Simulation summary

Crystal & Symmetry & Theory & Result \\
\hline
HfP2S8 & P-4n2 & HSE06 & calculated least direct gap 2.49 eV; calculated band gap with spin-orbit coupling 2.48 eV; calculated least direct gap with spin-orbit coupling 2.48 eV \\
Pt5Ba12As & C2/m & r²SCAN+rVV10 & states at the Fermi level per eV per atom of its element (Ba 5d) 0.65; states at the Fermi level per eV per atom of its element (Pt 5d) 0.039; states at the Fermi level per eV per atom of its element (As 4s) 0.023; states at the Fermi level per eV per atom of its element (As 4p) 0.65 \\
Na5CmO4 & Immm & r²SCAN shifted to the HSE06 gap & refractive index at 589 nm (along a) 1.86; refractive index at 589 nm (along b) 1.79; refractive index at 589 nm (along c) 1.88 \\
Ga4IrNi3 & I4/mmm & r²SCAN & resistivity times mean free path along worst axis 20.8 ×10⁻¹⁶ Ω m²; spin polarisation of current 29 % \\
K2VO8P2 & P4bm & r²SCAN+U & electron density of states mass 28 m_e; effective density of conduction states at 300 K 3.6e+21 per cm³; distance to the next conduction band of its spin 0.00 eV; hole mass 6.1 m_e; hole density of states mass 8.7 m_e; effective density of valence states at 300 K 6.5e+20 per cm³ \\
Ba2BiAt & R-3m & r²SCAN+rVV10 shifted to the HSE06 gap & refractive index at 589 nm (across c) 3.09; refractive index at 589 nm (along c) 3.10 \\
Al3NiLa3Ge2 & P-62m & r²SCAN & bulk modulus 74 GPa \\
Na3SbO3 & I-43m & HSE06 & calculated least direct gap 4.12 eV; calculated band gap with spin-orbit coupling 4.03 eV; calculated least direct gap with spin-orbit coupling 4.07 eV \\
WO3 & P2_1/c & r²SCAN & mean electron mass 0.76 m_e \\
NiFeO(PO4) & Pnma & r²SCAN+U & distance to the next valence band of its spin 0.00 eV \\
La2WN3 & Immm & r²SCAN & mean Bader basin volume (La) 19.2 Å³; mean Bader basin volume (W) 15.7 Å³; mean Bader basin volume (N) 13.8 Å³ \\
SnPdRh2Sc4 & R-3m & r²SCAN & electrons per atom (filled shells, Sc 3d) 1.8; band centre from the Fermi level (filled shells, Sc 3d) -2.43 eV; electrons per atom (filled shells, Rh 4d) 8.4; band centre from the Fermi level (filled shells, Rh 4d) -2.59 eV; electrons per atom (filled shells, Pd 4d) 9.3; band centre from the Fermi level (filled shells, Pd 4d) -3.83 eV \\
MoNa3Br8 & C222 & r²SCAN+U+rVV10 & magnetisation 0.033 T; spin polarisation at Fermi level 96 % \\
MnNbP2O8 & P2_1/m & r²SCAN+U & energy above hull 86 meV/atom; density 3.77 g/cm³ \\
Ru5MoSi4 & P4/mmm & r²SCAN & calculated band gap 0.00 eV \\
InZr6Hf & P4/mmm & r²SCAN & states at Fermi level with spin-orbit coupling 1.18 per eV per atom \\
Ga16Ni3Y4 & P4/mmm & r²SCAN & electrons per atom (filled shells, Ga 4p) 2.1; band centre from the Fermi level (filled shells, Ga 4p) -3.81 eV \\
Zr6NbIr5 & Cmmm & r²SCAN & interband ε2 (0.5 eV) 77; interband ε2 (0.75 eV) 58; interband ε2 (1 eV) 46; interband ε2 (1.25 eV) 37; interband ε2 (1.5 eV) 34; interband ε2 (2 eV) 25 \\
Ga2MgSrSi & Imm2 & r²SCAN & resistivity times mean free path along worst axis 39.3 ×10⁻¹⁶ Ω m² \\
Ag3PtMg4 & P4/mmm & r²SCAN & shear modulus 34.3 GPa; Young's modulus 90.3 GPa; Poisson ratio 0.32; density 7.39 g/cm³; hydrostatic bulk modulus 82.5 GPa; universal anisotropy index 2.5 \\
La3Cu2In7 & Cmmm & r²SCAN & electrons per atom (filled shells, La 5d) 2.2; band centre from the Fermi level (filled shells, La 5d) -1.84 eV; electrons per atom (filled shells, La 4f) 0.1; band centre from the Fermi level (filled shells, La 4f) -1.29 eV; electrons per atom (filled shells, Cu 3d) 9.7; band centre from the Fermi level (filled shells, Cu 3d) -3.19 eV \\
Ba2CuF6 & Cmce & r²SCAN+U & calculated band gap 2.97 eV \\
Sn2Mg2Ba & P4/nmm & r²SCAN & mean Bader charge (Ba) 1.23 e; mean Bader charge (Mg) 1.44 e; mean Bader charge (Sn) -2.06 e \\
MgAu12Al6 & R-3 & r²SCAN & mean Bader charge (Mg) 1.65 e; mean Bader charge (Au) -1.08 e; mean Bader charge (Al) 1.89 e \\